First-principles data

At the r2SCAN+rVV10 with HSE06 band edges level, H_{i} in Hg4BeSe5 (I-4) (in the growth limit that most favours this defect) shows a formation energy with Fermi level in mid gap of 0.97 eV.
According to r2SCAN+rVV10 with HSE06 band edges, V_{Se} in Ag2GaAlSe4 (I-4) (in the growth limit that most favours this defect) has a formation energy with Fermi level in mid gap of 1.97 eV.
According to r2SCAN with HSE06 band edges, V_{Si} in orthorhombic BaSiO3 (in the growth limit that most favours this defect) has a formation energy with Fermi level in mid gap of 3.67 eV.
At the r2SCAN with HSE06 band edges level, V_{N} in K3P6N11 (P4132) (12d (0.12, 0.2, 0.45), μ_i fixed by the compound's decomposition products) (remark: further charges may be stable) shows a formation energy with Fermi level in mid gap of 2.30 eV.